Calculated properties

Formula	Space group	System	Method	Remark	Result
molecular O2 at an interstitial site in a-InGaZnO4	-	void-adjacent site where it sits as triplet O2 in charge state 0, neither O bonded to a metal, E_F at the CBM, relative to O2 gas	r²SCAN	a learned potential made the glass; not checked against measurements, and a related check on crystals missed; without dispersion; one site in one model; includes a lasting rearrangement of the glass	E_form, charge state 0 0.80 eV
reaction RuO3(OH)* + H* → RuO3* + H2O* on the Ru(10-11) surface	-	-	RPBE//rev-vdW-DF2	this method puts whole depositions too far uphill; a bond is so stretched that an adsorbate may be little more than its pieces	energy of reaction with all species adsorbed separately 0.56 eV
α-quartz SiO2	P3221	H migration by the interstitial mechanism, path: the lowest for long-range travel along one line, charge +1	PBEsol	not checked against measurements	migration barrier E_m 0.28 eV; migration volume (positive if pressure raises the barrier) 2.9 Å^3; strain derivative of the migration barrier for biaxial strain in the (001) plane (tensile positive) -11 meV/%; (∂E_m/∂ε)_min over orientations, uniaxial stress along [100], tension positive -48 meV/%; highest change in migration barrier per unit tensile strain over all orientations, uniaxial stress along [100] 19 meV/%
amorphous HfO2 surface with an OH density of 6.7 nm⁻²	-	reaction C4H12NSi* + H2O → C4H13NOSi + H* at a full inhibitor layer of bis(dimethylamino)dimethylsilane (bound by SiMe2(NMe2)2 + H* → SiC4H12N* + C2H7N; 1.7 per nm²), 1.19 nm² periodic slab model	ωB97M-V//r2SCAN+rVV10	r2SCAN+rVV10 missed its lab check on layers' densities and losses; one patch of a glass that a learned potential made	E(adsorbed products) − E(separated reactants) 0.36 eV; ΔE_rxn (separated reactants → separated products) 1.01 eV; energy cost of desorbing the volatile by-product 0.66 eV
CuAl	C2/m	Cu_Al-V_Al pair, beta = 125°	PBEsol	not checked against measurements; its lowest form is Cu vacancy plus 2 × Cu on Al's site	E_bind (Cu vacancy and 2 × Cu on Al's site, energy released on pairing) -0.09 eV
F diffusion into the stepped Mo(321) surface	-	F coverage 1.8 × 10¹⁴ cm⁻², on-surface → subsurface (to 2.15 Å depth), lowest-energy site for each	r2SCAN+rVV10 + harmonic transition-state theory on rescaled rev-vdW-DF2 geometries and vibrations	not checked against measurements	base-10 logarithm of the rate constant in s⁻¹ at 200 °C -50.7; base-10 logarithm of the rate constant in s⁻¹ at 300 °C -39.7; base-10 logarithm of the rate constant in s⁻¹ at 400 °C -32.0
gas-phase reaction Si(NHEt)(OMe)3 → Si(NH2)(OMe)3 + C2H4	-	-	ωB97M(2)//PBE0-D3(BJ)	not checked against measurements	single-step barrier height in enthalpy at 298 K 299.2 kJ mol⁻¹
β-Si3N4	-	boron on the silicon site	HSE06	the host's gap may be too narrow; not checked against measurements	E(1-/0) - E_VBM 0.80 eV; E_CBM - E(1-/0) 4.96 eV
amorphous InZnO_x (In/Zn = 1/3)	-	O atom (bonded to 1 In and 3 Zn; 2.81 Å from the defect) at an O vacancy (charge +2; the missing O was bonded to 4 Zn; nearest metals Zn at 2.4 Å, Zn at 2.5 Å, Zn at 2.5 Å, Zn at 2.6 Å and Zn at 2.8 Å)	LAK on r2SCAN geometries	such values missed their lab check; a learned potential made the glass; the sign means little, as η is near 1	NQCC C_Q for ¹⁷O 1.55 MHz
Si	-	technetium at an interstitial site, charge -1, spin 1, about Td symmetry, nucleus: Si with 4 Si at 2.35 to 2.36 Å, 5.93 Å from the atom with the most spin, mean of 12 alike	r2SCAN on HSE06 geometries	sensitive to the k-mesh; the isotropic part lacks core polarization	²⁹Si isotropic hyperfine coupling constant -6.55 MHz; axial spin-dipolar term b of the ²⁹Si A-tensor (A∥ = a_iso + 2b) -0.40 MHz